First-principles data

Formula, Case, Functional, Remark, net Rh atom uptake per ALD cycle at 300 °C [atoms/nm²]
"thermal ALD of Rh on Rh(111) from RhCp(CO)2, then CH3CH2OH", "doses: 10 Pa for 2 s then 100 Pa for 10 s, with 5 s purges", a mean-field microkinetic model on RPBE//rev-vdW-DF2 (worse than guessing on published processes), "this model missed its lab check; the model has no sink for the precursor's carbon, so any that stays limits growth; no growth of Rh, with solid C favoured; that may be false, as this functional puts deposition too far uphill; not yet steady", 0.00